BiInTe2 in R-3m was studied in BLYP, where its atomic volume equals 38.9 Å^3/atom.